DFT results

| Formula | Symmetry | Case | Functional | Remark | Result |
|---|---|---|---|---|---|
| gas-phase dissociative electron attachment e⁻ + TiMeCl → TiCl + CH3⁻ | - | - | r2SCAN-D4//ωB97X-D3(BJ) | not checked against measurements | 0 K thermochemical threshold energy 2.69 eV |
| Ti₂N (dititanium nitride) | P4₂/mnm, No. 136 | vacancy-assisted cobalt migration, substitutional on the Ti site, paired with V_Ti | PBEsol on r2SCAN geometries | not checked against measurements | solute–vacancy binding energy (positive = attractive) 0.59 eV |
| bare non-crystalline InGaZnO₄ | - | surface In atom (bonded to 3 O, and to O of the adsorbate; 4.2 Å below the adsorbate-free surface's top heavy atom) beside adsorbed atomic O, adsorption density 0.86 nm⁻² | r2SCAN ΔSCF on r2SCAN+rVV10 geometries | its lab check passed, but had no case like this; one small patch, and a learned potential made the glass; a bond of the surface opens | In 3d5/2 core-level shift with respect to the substrate line 0.13 eV; In 3d5/2 core-level shift excluding final-state screening, relative to the same line of the substrate 0.17 eV; final-state (screening) contribution to the In 3d5/2 binding energy shift from the substrate line -0.04 eV |
| AlMe2Cl adsorbed on hydroxylated bixbyite In2O3(111), with 3.4 bridging OH per nm² | - | coverage 0.56 per nm², reacted: split into AlCH3Cl (on O) and CH3 (on O), 1 Al-C bond opened | r2SCAN+rVV10 | not checked against measurements; electrons probably enter the slab's conduction band, so it's sensitive to the cell and method; counts from the monomer, though the vapour can be largely dimers; other products may be lower | reactive adsorption energy from the gas (negative if exothermic) -2.85 eV |